Computed values

[r²SCAN+rVV10] NbW2O8 in P2_1/m: ρ_calc = 6.00 g/cm³, E_hull (compound itself excluded from the hull) = 108 meV atom⁻¹, cohesion energy = 6.62 eV/atom, DOS at the Fermi level = 0.15 per eV per atom
[r²SCAN+rVV10] Pb23FeSn8Te32 in Cm: ρ_calc = 7.64 g/cm³, E_hull (compound itself excluded from the hull) = 20 meV atom⁻¹, cohesion energy = 3.28 eV/atom, DOS at the Fermi level = 0.00 per eV per atom
[DFT-r2SCAN] ZrNi2Zn3 in Imm2: ρ_calc = 8.14 g/cm³, E_hull (compound itself excluded from the hull) = 21 meV atom⁻¹, cohesion energy = 3.55 eV/atom, DOS at the Fermi level = 0.24 per eV per atom
[DFT (LDA)] SrPd5 in P6/mmm: ρ_calc = 9.80 g/cm³, E_hull (compound itself excluded from the hull) = -3 meV atom⁻¹, DOS at the Fermi level = 0.84 per eV per atom; vs measured: density 9.266 g/cm³ (Cu5Ca type)
[r²SCAN+U] CaTi2O4-type magnesium chromite: ρ_calc = 4.87 g/cm³, E_hull (compound itself excluded from the hull) = 97 meV atom⁻¹; vs measured: MgCr2O4 (spinel, Fd-3m): density 4.414 g/cm³ (calculated from cell)
[r²SCAN+rVV10] Y4OsTe in Pnma: ρ_calc = 7.05 g/cm³, E_hull (compound itself excluded from the hull) = 4 meV atom⁻¹, cohesion energy = 5.42 eV/atom, DOS at the Fermi level = 0.72 per eV per atom
[DFT-PBEsol] Ba2ZnO3 in C2/c: ρ_calc = 6.33 g/cm³, E_hull (compound itself excluded from the hull) = -32 meV atom⁻¹
[DFT-r2SCAN] Sc2V3O8 in C2/m: ρ_calc = 4.14 g/cm³, E_hull (compound itself excluded from the hull) = 83 meV atom⁻¹, cohesion energy = 6.49 eV/atom, DOS at the Fermi level = 0.28 per eV per atom
[DFT-r2SCAN] ZrSiSb in P4/nmm: ρ_calc = 6.55 g/cm³, E_hull (compound itself excluded from the hull) = 21 meV atom⁻¹, cohesion energy = 4.93 eV/atom, DOS at the Fermi level = 0.33 per eV per atom
[DFT-r2SCAN] monoclinic barium iridate in C2/m: ρ_calc = 8.94 g/cm³, E_hull (compound itself excluded from the hull) = 11 meV atom⁻¹, cohesion energy = 5.35 eV/atom, DOS at the Fermi level = 0.31 per eV per atom; vs measured: BaIrO3 (9R, C2/m): density 8.84 g/cm³ (crystallographic density)
[r²SCAN+rVV10] Pd5InSe2 in I4/mmm: ρ_calc = 9.23 g/cm³, E_hull (compound itself excluded from the hull) = 22 meV atom⁻¹, cohesion energy = 4.21 eV/atom, DOS at the Fermi level = 0.45 per eV per atom
[DFT-r2SCAN] CrNiP in Pnma: ρ_calc = 6.62 g/cm³, E_hull (compound itself excluded from the hull) = -121 meV atom⁻¹, cohesion energy = 4.45 eV/atom, DOS at the Fermi level = 0.15 per eV per atom